DFT results

cesium sodium lithium phosphide Cs$_{2}$Na$_{3}$LiP$_{2}$ (Pm) by WC -> enthalpy of formation -0.41 eV per atom
intermetallic VCo$_{3}$Al$_{2}$ (P4/mmm) by r²SCAN+rVV10 -> enthalpy of formation -0.42 eV per atom
HgSb$_{2}$F$_{8}$ (C2/m) by PBEsol -> enthalpy of formation -2.05 eV per atom
Zr2AlN (R-3m) by MS-B86bl -> enthalpy of formation -1.04 eV per atom
AgCuCdSnSe$_{4}$ (I-4) by r²SCAN+rVV10 -> enthalpy of formation -0.40 eV per atom
In$_{4}$Ga$_{2}$As$_{3}$PSb$_{2}$ (P1) by HSE06 -> enthalpy of formation -0.31 eV per atom
Lu2ZnSb (Amm2) by PET-OMAD-S (machine-learned potential) -> enthalpy of formation -0.62 eV per atom
VB2 (R-3m) by HSE06 -> enthalpy of formation -0.72 eV per atom [expt.: VB2 (hexagonal, P6/mmm): formation enthalpy -203.8 kJ/mol, or -0.7041 eV/atom (298 K)]
magnesium indium aluminum sulfide Mg$_{3}$InAlS$_{6}$ (R3m) by LDA -> enthalpy of formation -1.11 eV per atom
titanium niobium molybdenum phosphide TiNbMoP$_{3}$ (R3) by TM (remark: doubtful: it includes the strain energy of another functional's geometry) -> enthalpy of formation -1.00 eV per atom
AlPOTeSe$_{2}$ (P1) by r²SCAN+D3(BJ) (remark: doubtful: it includes the strain energy of another functional's geometry) -> enthalpy of formation -0.84 eV per atom
KNaTeBr$_{2}$Cl$_{4}$ (C2) by LDA (remark: doubtful: it includes the strain energy of another functional's geometry) -> enthalpy of formation -1.30 eV per atom
intermetallic Y$_{4}$MoAl$_{3}$ (I4/mmm) by SCAN (remark: doubtful: it includes the strain energy of another functional's geometry) -> enthalpy of formation -0.26 eV per atom
Ga$_{2}$Al$_{2}$N$_{3}$As (Cmm2) by LDA (remark: doubtful: it includes the strain energy of another functional's geometry) -> enthalpy of formation -0.68 eV per atom
BeZn2HgTe4 (P-42m) by HSE06 -> enthalpy of formation -0.47 eV per atom
Ba2AuSb (Fm-3m) by PBEsol -> enthalpy of formation -0.93 eV per atom
RbGeSbI$_{6}$ (P312) by r2SCAN -> enthalpy of formation -0.80 eV per atom
Cs2AuF (Cmcm) by PBEsol -> enthalpy of formation -1.40 eV per atom
rubidium lithium cadmium oxide RbLiCdO$_{2}$ (C2/m) by MACE-MPA-0+D3(BJ) (machine-learned potential) -> enthalpy of formation -1.50 eV per atom
intermetallic MnNbPt$_{2}$ (P4/mmm) by PET-OMat-S (machine-learned potential) -> enthalpy of formation -0.52 eV per atom
Bi$_{3}$O$_{4}$I (P4/mmm) by HSE06 (remark: doubtful: it includes the strain energy of another functional's geometry) -> enthalpy of formation -1.07 eV per atom
Sn$_{2}$GeSi (P-4m2) by SOGGA -> enthalpy of formation 0.09 eV per atom
intermetallic TiNb$_{2}$Au$_{9}$ (P-3m1) by MACE-MPA-0 (machine-learned potential) -> enthalpy of formation 0.09 eV per atom
Sn$_{3}$SeTe$_{2}$ (Immm) by PET-OMAD-S (machine-learned potential) -> enthalpy of formation -0.34 eV per atom
intermetallic La$_{3}$ZnCdSn$_{2}$ (Imm2) by MS2 (remark: doubtful: it includes the strain energy of another functional's geometry) -> enthalpy of formation -0.66 eV per atom
Ag2YInI6 (R3) by HSE06 -> enthalpy of formation -0.94 eV per atom
SrPt$_{2}$GeAl (I-4m2) by rev-vdW-DF2 -> enthalpy of formation -0.87 eV per atom
Ir3Pd3Ge2Si (Amm2) by PBEsol -> enthalpy of formation -0.34 eV per atom
intermetallic BaPt$_{2}$In$_{2}$ (I4/mmm) by SevenNet-0 (machine-learned potential) -> enthalpy of formation -0.71 eV per atom
magnesium boride Mg$_{2}$B (P-3m1) by LDA -> enthalpy of formation -0.06 eV per atom
Ti2CdC (P63/mmc) by rSCAN -> enthalpy of formation -0.67 eV per atom
gold gallium tin sulfide AuGaSnS$_{4}$ (I-4) by r2SCAN -> enthalpy of formation -0.47 eV per atom